Calculated properties

Formula; Symmetry; System; Functional; Remark; Result
LaCuNiGe2; P4/nmm; (100) surface, 4.2 Å film; DFT-HSE06; doubtful: it includes the strain energy of another functional's geometry; γ_surf 1.25 J/m2
Ga7P3As4; R3; Bi_As defect (site 2 of 2), 1-in-8 replacement; DFT-r2SCAN; -; energy of substitution 1.40 eV